Simulation summary

Compound & Symmetry & System & Theory & Remark & Result \\
\hline
InSiSe$_3$ & P$\bar{3}$1m & Cl-for-Se substitution & DD-RSH-CAM & further charges may be stable & (0/+) donor level above the valence band 1.89 eV; (0/+) donor level below the conduction band 0.01 eV \\
orthorhombic SiP$_2$ & Pbam & Se-for-P substitution, 4h site at (0.04, 0.88, 0.5), under the most favorable growth conditions for the defect & r²SCAN+rVV10 with HSE06 band edges & - & formation energy (E$_F$ = E$_g$/2) 0.86 eV \\